DFT results

Mg2SiGeO6 (Cm); GGA-PBEsol (remark: doubtful: the cell and its end members may not have kept one structure); alloy formation enthalpy from the Cm parent compounds MgSiO₃ and MgGeO₃: -23.75 meV/atom